Calculated properties

We ran r²SCAN+rVV10 on CuP4S3Br (P-1, No. 2) and found that its exfoliation energy (E_exf) is 18.2 meV Å⁻², its E_exfoliation is 28 meV atom⁻¹, its monolayer ionization energy is 5.38 eV and its monolayer electron affinity is 3.34 eV.